Simulation summary

orthorhombic Pb₃Se₂S in Cmcm, no. 63 / HSE06 / E_mix (ref. PbS and PbSe, both P63/mmc) 5.309 meV per atom
Pb6SeS5 in P-62m / PBEsol (remark: doubtful: the cell and its end members may not have kept one structure) / E_mix (ref. PbS and PbSe, both P63/mmc) 3.267 meV per atom